First-principles data

## La₄YTe₇ (space group No. 8), (001) slab
r²SCAN results
remark: on the first side of (001), with the saddle 0.14 eV below the gas
energy barrier for dissociating gaseous H₂O on the surface (r²SCAN): 0.00 eV